Calculated properties

When a tantalum-for-silicon substitution in zinc-blende SiGe (an ordered alloy, charge 0, spin 1/2, about D2d symmetry, nucleus: Ge with 3 Si at 2.39 to 2.40 Å and 1 Ta at 2.53 Å, 2.53 Å from the atom with the most spin, mean of 4 alike) is calculated with HSE06 (remark: the isotropic part lacks core polarization), the ⁷³Ge A-tensor principal component with the smallest absolute value is 13.7 MHz, the ⁷³Ge A-tensor principal component (second largest in magnitude) is 14.2 MHz and the ⁷³Ge A-tensor eigenvalue of largest magnitude is 15.8 MHz.